Calculations on La₂CuAl [P4/mmm, No. 123] (ε = -1.5% along [001], all other strain components zero) with PET-OMAD-S (machine-learned potential) (remark: doubtful: it relaxed to a cell whose proportions differ from the given one's by over 8%) yield a strain energy Es of 1.403 meV atom⁻¹ and a uniaxial normal stress (compression negative) of -1.282 GPa.
Calculations on NbAs₂ (niobium diarsenide) [C2/m, No. 12] (shear strain of +3% between the [010] and [100] directions) with LDA yield a strain energy Es of 4.270 meV atom⁻¹ and a τ of 2.607 GPa.
Calculations on CuInW2O8 [C2/c] (-1% biaxial strain in the (001) plane) with PET-OMAD-S (machine-learned potential) yield a strain energy Es of 1.268 meV atom⁻¹ and an average of the two in-plane principal stresses (tension taken as positive) of -1.783 GPa.
Calculations on magnesite (magnesium carbonate) (ε = +3.6% along [112̄0], all other strain components zero) with GGA-PBE yield a strain energy Es of 7.956 meV atom⁻¹ and a uniaxial normal stress (compression negative) of 7.561 GPa.
Calculations on TiSO₅ [Pnma, No. 62] (+2% strain applied along the [010] axis) with GGA-PBEsol yield a strain energy Es of 1.848 meV atom⁻¹ and a uniaxial normal stress (compression negative) of 2.419 GPa.
With GGA-PBE, we obtain for diopside (calcium magnesium disilicate) [C2/c, No. 15] (-0.75% strain applied along the [010] axis) a strain energy Es of 0.279 meV atom⁻¹ and a uniaxial normal stress (compression negative) of -0.962 GPa.
Calculations on Ga₂AlP₃ [Imm2, No. 44] (shear strain of +2.25% between the [001] and [100] directions) with LDA yield a strain energy Es of 2.095 meV atom⁻¹ and a τ of 1.490 GPa.
Calculations on LaAgZn [P-6m2] (+1% uniaxial strain along [11-20]) with PET-MAD-S 1.6 (machine-learned potential) yield a strain energy Es of 0.256 meV atom⁻¹ and a uniaxial normal stress (compression negative) of 0.389 GPa.
Calculations on a nanosheet of WMoS₄ (biaxial strain ε∥ = +0.5%) with Stillinger-Weber (force field) yield a strain energy Es of 0.650 meV atom⁻¹ and a mean in-plane stress (σxx + σyy)/2 (negative in compression) of 0.720 N/m.
With SevenNet-0 (machine-learned potential), we obtain for Mg₃FeSi₂O₈ [Pmc2₁, No. 26] (ε = +2.25% along [010], all other strain components zero) a strain energy Es of 4.309 meV atom⁻¹ and a uniaxial normal stress (compression negative) of 5.566 GPa.
Calculations on a nanosheet of Al₂BN₃ (biaxial strain ε∥ = -2%) with GGA-PBEsol yield a strain energy Es of 24.87 meV atom⁻¹ and a mean in-plane stress (σxx + σyy)/2 (negative in compression) of -5.621 N/m.
With r2SCAN+rVV10, we obtain for h-boron nitride (+0.75% equibiaxial strain in (0001)) a strain energy Es of 3.273 meV atom⁻¹ and an average of the two in-plane principal stresses (tension taken as positive) of 8.178 GPa.
With PET-OMat-S (machine-learned potential), we obtain for a nanosheet of GeBrI (biaxial strain ε∥ = +0.5%) a strain energy Es of 0.234 meV atom⁻¹ and a mean in-plane stress (σxx + σyy)/2 (negative in compression) of 0.145 N/m.
With vdW-DF-cx, we obtain for TiSiO₄ (titanium orthosilicate) [Cmmm, No. 65] ((001) in-plane biaxial strain of +1.5%, no out-of-plane cell relaxation) a strain energy Es of 6.710 meV atom⁻¹ and an average of the two in-plane principal stresses (tension taken as positive) of 7.418 GPa.
Calculations on InGaAlP3 [P3m1] (-0.75% uniaxial strain along [1-100]) with GFN1-xTB (tight binding) yield a strain energy Es of 0.362 meV atom⁻¹ and a uniaxial normal stress (compression negative) of -0.682 GPa.
With GFN1-xTB (tight binding), we obtain for SnSi2Ge3 [C222] (-2% biaxial strain in the (001) plane) a strain energy Es of 6.163 meV atom⁻¹ and an average of the two in-plane principal stresses (tension taken as positive) of -2.043 GPa.
With LDA, we obtain for rock-salt sodium iodide ((110) in-plane biaxial strain of +2.4%, no out-of-plane cell relaxation) a strain energy Es of 5.449 meV atom⁻¹ and an average of the two in-plane principal stresses (tension taken as positive) of 1.118 GPa.
Calculations on Ba₃HfTi₂O₉ [Amm2, No. 38] (+2.4% strain applied along the [001] axis) with GGA-PBEsol yield a strain energy Es of 4.181 meV atom⁻¹ and a uniaxial normal stress (compression negative) of 4.345 GPa.
With PET-OMat-S (machine-learned potential), we obtain for a sheet of NbSnS4 (+0.75% uniaxial strain in its plane, at right angles to a shortest lattice vector) a strain energy Es of 0.455 meV atom⁻¹ and a uniaxial stress (tension positive) of 0.494 N/m.
With GGA-PBEsol, we obtain for Pb₅SnS₄Se₂ [P1, No. 1] (-0.5% equibiaxial strain in (001)) a strain energy Es of 0.623 meV atom⁻¹ and an average of the two in-plane principal stresses (tension taken as positive) of -0.757 GPa.
Calculations on NbWO₄ [Cmmm, No. 65] (+1.5% strain applied along the [100] axis) with PET-OMAD-S (machine-learned potential) yield a strain energy Es of 4.843 meV atom⁻¹ and a uniaxial normal stress (compression negative) of 9.087 GPa.
With MACE-MPA-0 (machine-learned potential), we obtain for Mn3IrAl3Sn [P-6m2] (-1.6% biaxial strain in the (0001) plane) a strain energy Es of 4.969 meV atom⁻¹ and an average of the two in-plane principal stresses (tension taken as positive) of -3.576 GPa.
With PET-OMAD-S (machine-learned potential), we obtain for Rb₂Mg₈YLuSb₈ [C2/m, No. 12] ((001) in-plane biaxial strain of +2%, no out-of-plane cell relaxation) a strain energy Es of 6.487 meV atom⁻¹ and an average of the two in-plane principal stresses (tension taken as positive) of 1.720 GPa.
Calculations on Ba₄InNbO₈ [C2/m, No. 12] (+3% equibiaxial strain in (100)) with r²SCAN yield a strain energy Es of 15.67 meV atom⁻¹ and an average of the two in-plane principal stresses (tension taken as positive) of 4.981 GPa.
With MACE-MPA-0 (machine-learned potential), we obtain for In₂GaAlN₄ [P3m1, No. 156] (+0.8% equibiaxial strain in (0001)) a strain energy Es of 1.281 meV atom⁻¹ and an average of the two in-plane principal stresses (tension taken as positive) of 1.895 GPa.
With MACE-MPA-0 (machine-learned potential), we obtain for Mn₃GaN (manganese gallium nitride) [Pm3̄m, No. 221] (shear strain of +3.6% between the [110] and [001] directions) a strain energy Es of 3.577 meV atom⁻¹ and a τ of 2.882 GPa.
With AM05, we obtain for GeSn₂N₄ [P2₁/m, No. 11] (-1% strain applied along the [001] axis) a strain energy Es of 0.455 meV atom⁻¹ and a uniaxial normal stress (compression negative) of -0.936 GPa.
Calculations on HFeO₂ [Pmn2₁, No. 31] (+1.6% equibiaxial strain in (001)) with SevenNet-l3i5 (machine-learned potential) yield a strain energy Es of 3.609 meV atom⁻¹ and an average of the two in-plane principal stresses (tension taken as positive) of 4.107 GPa.
With GGA-PBEsol, we obtain for HfSi₃O₈ [C2/m, No. 12] (shear strain of +0.75% between the [010] and [100] directions) a strain energy Es of 0.285 meV atom⁻¹ and a τ of 1.372 GPa.
Calculations on Ru₅Pt [Pmmn, No. 59] (-0.75% equibiaxial strain in (001)) with MACE-MPA-0 (machine-learned potential) yield a strain energy Es of 3.483 meV atom⁻¹ and an average of the two in-plane principal stresses (tension taken as positive) of -5.368 GPa.
Calculations on SiO₂ (silicon(IV) oxide) [Cmcm, No. 63] ((100) in-plane biaxial strain of +1%, no out-of-plane cell relaxation) with PET-OMAD-S (machine-learned potential) yield a strain energy Es of 3.099 meV atom⁻¹ and an average of the two in-plane principal stresses (tension taken as positive) of 2.658 GPa.
Calculations on PbSnSeTe [P4/mmm] (+3% uniaxial strain along [100], other dimensions held) with GGA-PBE yield a strain energy Es of 6.171 meV atom⁻¹ and a uniaxial normal stress (compression negative) of 2.136 GPa.